Computed values

Calculations on tetragonal MgLi2GeS4 in I-4, No. 82 with r2SCAN yield an electron density-of-states effective mass of 1.83 m_e, a hole density-of-states effective mass of 4.42 m_e, a smallest splitting between the lowest and next conduction bands near the conduction band minimum of 0.92 eV, an effective electron mass m_n* in the direction of lowest mass of 0.77 m_e, an electron effective mass in the heaviest direction of 4.94 m_e and an energy of the lowest opposite-spin conduction state above the conduction band minimum of 0.00 eV.
Calculations on Li2SnTeO6 in Pnn2 with r2SCAN+rVV10 yield an electron density-of-states effective mass of 0.45 m_e, a hole density-of-states effective mass of 3.81 m_e, a smallest splitting between the lowest and next conduction bands near the conduction band minimum of 1.58 eV, an effective electron mass m_n* in the direction of lowest mass of 0.40 m_e, an electron effective mass in the heaviest direction of 0.58 m_e and an energy of the lowest opposite-spin conduction state above the conduction band minimum of 0.00 eV.
Calculations on CuMgBeAlS4 in P21 with r2SCAN yield an electron density-of-states effective mass of 0.40 m_e, a hole density-of-states effective mass of 2.16 m_e, a smallest splitting between the lowest and next conduction bands near the conduction band minimum of 0.13 eV, an effective electron mass m_n* in the direction of lowest mass of 0.30 m_e, an electron effective mass in the heaviest direction of 0.44 m_e and an energy of the lowest opposite-spin conduction state above the conduction band minimum of 0.00 eV.
With r2SCAN+rVV10, without spin-orbit coupling, at 300 K, we obtain for LiGaSe2 in P41212 an electron density-of-states effective mass of 0.39 m_e and a hole density-of-states effective mass of 2.11 m_e.
Experiment gives SiC (α, P63mc) an electron mass of 0.6 m_e (averaged effective mass). With r2SCAN, we obtain for cubic SiC in I-43d, No. 220 an electron density-of-states effective mass of 0.39 m_e, a hole density-of-states effective mass of 1.80 m_e, a smallest splitting between the lowest and next conduction bands near the conduction band minimum of 3.96 eV, an effective electron mass m_n* in the direction of lowest mass of 0.40 m_e, an electron effective mass in the heaviest direction of 0.40 m_e and an energy of the lowest opposite-spin conduction state above the conduction band minimum of 0.00 eV.
With r2SCAN, without spin-orbit coupling, at 300 K, we obtain for trigonal AuCs3I2 in P-3m1, No. 164 an electron density-of-states effective mass of 0.56 m_e and a hole density-of-states effective mass of 8.64 m_e.
Calculations on orthorhombic GeSi2O6 in Pnma, No. 62 with r2SCAN+rVV10 yield an electron density-of-states effective mass of 0.56 m_e, a hole density-of-states effective mass of 1.77 m_e, a smallest splitting between the lowest and next conduction bands near the conduction band minimum of 0.00 eV, an effective electron mass m_n* in the direction of lowest mass of 0.39 m_e, an electron effective mass in the heaviest direction of 0.91 m_e and an energy of the lowest opposite-spin conduction state above the conduction band minimum of 0.00 eV.
Calculations on rhombohedral LiSbO3 in R3c, No. 161 with r2SCAN+rVV10 yield an electron density-of-states effective mass of 0.47 m_e, a hole density-of-states effective mass of 8.35 m_e, a smallest splitting between the lowest and next conduction bands near the conduction band minimum of 4.58 eV, an effective electron mass m_n* in the direction of lowest mass of 0.40 m_e, an electron effective mass in the heaviest direction of 0.53 m_e and an energy of the lowest opposite-spin conduction state above the conduction band minimum of 0.00 eV.
With r2SCAN, without spin-orbit coupling, at 300 K, we obtain for tetragonal Ga2ZnSiAs4 in I-42m, No. 121 an electron density-of-states effective mass of 0.29 m_e and a hole density-of-states effective mass of 0.62 m_e.
Calculations on Y2AgAlO5 in P-6m2 with r2SCAN yield an electron density-of-states effective mass of 0.75 m_e, a hole density-of-states effective mass of 12.02 m_e, a smallest splitting between the lowest and next conduction bands near the conduction band minimum of 1.16 eV, an effective electron mass m_n* in the direction of lowest mass of 0.64 m_e, an electron effective mass in the heaviest direction of 0.93 m_e and an energy of the lowest opposite-spin conduction state above the conduction band minimum of 0.00 eV.
With r2SCAN, we obtain for Li5AlTe4 in Pmmn an electron density-of-states effective mass of 0.72 m_e, a hole density-of-states effective mass of 1.19 m_e, an average hole effective mass (r2SCAN) of 0.79 m_e, a smallest splitting between the lowest and next conduction bands near the conduction band minimum of 0.19 eV, an effective electron mass m_n* in the direction of lowest mass of 0.48 m_e and an electron effective mass in the heaviest direction of 1.56 m_e.
Calculations on tetragonal ordered Ge0.5Si0.5Se2 in I-4, No. 82 with r2SCAN+rVV10, without spin-orbit coupling, at 300 K yield an electron density-of-states effective mass of 0.63 m_e and a hole density-of-states effective mass of 1.76 m_e.
Calculations on cubic SrSiO3 in Pm-3m, No. 221 with r2SCAN yield an electron density-of-states effective mass of 0.34 m_e, a hole density-of-states effective mass of 4.28 m_e, a smallest splitting between the lowest and next conduction bands near the conduction band minimum of 2.62 eV, an effective electron mass m_n* in the direction of lowest mass of 0.34 m_e, an electron effective mass in the heaviest direction of 0.34 m_e and an energy of the lowest opposite-spin conduction state above the conduction band minimum of 0.00 eV.
Calculations on Mg2CdO3 in P-3m1 with r2SCAN+rVV10 yield an electron density-of-states effective mass of 0.33 m_e, a hole density-of-states effective mass of 7.06 m_e, a smallest splitting between the lowest and next conduction bands near the conduction band minimum of 4.00 eV, an effective electron mass m_n* in the direction of lowest mass of 0.31 m_e, an electron effective mass in the heaviest direction of 0.35 m_e and an energy of the lowest opposite-spin conduction state above the conduction band minimum of 0.00 eV.
Calculations on scheelite-type HfGeO4 with r2SCAN+rVV10 yield an electron density-of-states effective mass of 2.54 m_e, a hole density-of-states effective mass of 10.10 m_e, a smallest splitting between the lowest and next conduction bands near the conduction band minimum of 0.62 eV, an effective electron mass m_n* in the direction of lowest mass of 0.68 m_e, an electron effective mass in the heaviest direction of 2.20 m_e and an energy of the lowest opposite-spin conduction state above the conduction band minimum of 0.00 eV.
With r2SCAN, we obtain for ZnBe2O3 in Cmc21 an electron density-of-states effective mass of 0.46 m_e, a hole density-of-states effective mass of 6.95 m_e, a smallest splitting between the lowest and next conduction bands near the conduction band minimum of 3.53 eV, an effective electron mass m_n* in the direction of lowest mass of 0.45 m_e, an electron effective mass in the heaviest direction of 0.47 m_e and an energy of the lowest opposite-spin conduction state above the conduction band minimum of 0.00 eV.